crystal	symmetry	method	result
UCoGe	Pnma	r2SCAN	Drude plasma energy ħΩ_p 1.58 eV; root-mean-square Fermi velocity 1.84 ×10⁵ m/s; resistivity–mean free path product (ρλ) 44.2 ×10⁻¹⁶ Ω m²; minimum unscreened plasma frequency 1.46 eV; plasma frequency along the direction where it is highest 1.64 eV; ρλ product along the best axis 43.1 ×10⁻¹⁶ Ω m²
MgNi6In8 intermetallic	#148	r2SCAN	volume per atom 17.4 Å^3/atom
SrIn2S4 (strontium indium sulfide)	#70	r2SCAN+rVV10	m_h* along b 0.61 m_0; a-axis hole mass m_h,a 2.3 m_0; hole effective mass along the c axis 2.6 m_0
Hf3RhIr2Al3	P-62m	r2SCAN	modulus of elasticity in shear 58.7 GPa; Young's modulus 159 GPa; Poisson's ratio ν 0.35; ρ 12 g/cc; bulk modulus of elasticity 176 GPa; universal anisotropy index A^U 3.4
Li2NpO4 (lithium neptunium oxide)	#62	r2SCAN	effective electron mass in the b direction 1.9 m_0; electron mass parallel to the c-axis 2.3 m_0
CaAu5Zn	I-4m2	r2SCAN	DOS(E_F) (with SOC) 0.30 per eV per atom
C18H36F6N4NiO6S4	#2	r2SCAN+rVV10	m_e* at 22° from [01−1] 21 m_0
Hf2TaTe6 (hafnium tantalum telluride)	#12	r2SCAN+rVV10	enthalpy of formation -0.75 eV per atom
La3Co4Si4 (lanthanum cobalt silicide)	#71	r2SCAN	5d-projected electron count per La site in the occupied bands 2.3; centre of gravity of the occupied La 5d states with respect to the Fermi energy -2.57 eV; 4f-projected electron count per La site in the occupied bands 0.2; centre of gravity of the occupied La 4f states with respect to the Fermi energy -1.58 eV; 3d-projected electron count per Co site in the occupied bands 7.9; centre of gravity of the occupied Co 3d states with respect to the Fermi energy -1.72 eV
SrCaPbCl6 (strontium calcium lead chloride)	#102	r2SCAN+rVV10	volume per atom 31.2 Å^3/atom
Cs2TlIrI6	Fm-3m	r2SCAN+rVV10	CBM effective mass 0.38 m_0
SrPt2Al3 intermetallic	#12	r2SCAN	bandwidth of hyperbolic dispersion 0.00 eV; average interband contribution to Im(ε) in the 800–2500 nm range 51